DFT results

r2SCAN+rVV10 gives MgHf2N3I in P4/mmm a density of electronic states g(E) within roughly 0.4 eV on either side of the Fermi level of 0.185 states/eV per atom.

DFT-r2SCAN gives LaCoO3 in R-3c a density of electronic states g(E) within roughly 0.4 eV on either side of the Fermi level of 0.107 states/eV per atom.

DFT-PBE predicts that tetragonal HfTiN$_{2}$ (hafnium titanium nitride) in P4/mmm, no. 123 has a density of electronic states g(E) within roughly 0.4 eV on either side of the Fermi level of 0.404 states/eV per atom.

SCAN predicts that half-Heusler LuPtBi has a density of electronic states g(E) within roughly 0.4 eV on either side of the Fermi level of 0.061 states/eV per atom.